Compound, Method, Remark, Lowest hopping diffusion barrier [eV], Surface exchange barrier [eV]
a single Bi adatom on Cu(100), RPBE, the same calculation in r2SCAN+rVV10 missed its lab check on barriers, 0.499, 0.861